Calculated properties

formula, case, functional, remark, stable charge across the gap of amorphous InGa3Zn2O8 [e]
substitutional C on an Al site near the amorphous Al2O3/amorphous InGa3Zn2O8 interface, "0.6 Å into the amorphous InGa3Zn2O8 from interface 1, at a site bonded to 5 O", HISS, one site in one model; shallow levels aren't counted, 1